First-principles data

Formula & Case & Method & Remark & Si–O bond length [angstrom] \\
\hline
α-cristobalite SiO2(101) slab terminated by 2.4 Me3SiO and 2.4 OH groups per nm² of surface & surface Si atom (bonded to 4 O; 4.9 Å below the surface's top heavy atom; one of 4 alike) & r2SCAN+rVV10 & one of several forms of this termination & 1.62 \\